Calculated properties

## clean TiN (100) facet, reaction GaMe3 → C3H8Ga* + H* (by C-H scission, on the surface's metal atoms; GaMe3 = trimethylgallium) at a full inhibitor layer of aniline (bound by aniline → C6H6N* + ½ H2; 4.5 per nm²), 1.78 nm² periodic slab, gas held at 10 Pa
transition-state theory on rev-vdW-DF2//r²SCAN+rVV10 results
remark: not checked against measurements; assumes that the H is carried off; from a constrained structure, not a true saddle; other bonds change too; with estimated vibrations
log10 of the net rate per site in s⁻¹, ignoring competing reactions (150 °C): -21.3
log10 of the net rate per site in s⁻¹, ignoring competing reactions (250 °C): -17.6
log10 of the net rate per site in s⁻¹, ignoring competing reactions (350 °C): -15.1